First-principles data

| Crystal | Symmetry | Method | 3p orbital population per S atom (occupied states) | VBM-referenced center of mass of the occupied S 3p partial DOS [eV] |
|---|---|---|---|---|
| Ac2MnS6Sc | P2_1/c | DFT (r2SCAN) | 4.7 | -2.40 |